Computed values

Mo (space group Im-3m, #229), C-N interstitial pair, 108-site supercell by RPBE on rescaled r2SCAN geometries (remark: not checked against measurements; the interaction reaches far, so further shells and periodic images may matter; only an order of magnitude, with no vibrational entropy) -> equilibrium log₁₀[c_pair/(c_1 c_2)] in dilute solution at 100 °C (c_1 and c_2 for unpaired atoms, all concentrations per host atom) 5.2, equilibrium log₁₀[c_pair/(c_1 c_2)] in dilute solution at 400 °C (c_1 and c_2 for unpaired atoms, all concentrations per host atom) 3.2